Calculations on Zn3Hg3Se4Te2 [Cm] with r²SCAN yield a ΔH_mix relative to Hg3Se2Te (P31m) and Zn3Se2Te (P31m) of 16.68 meV/atom.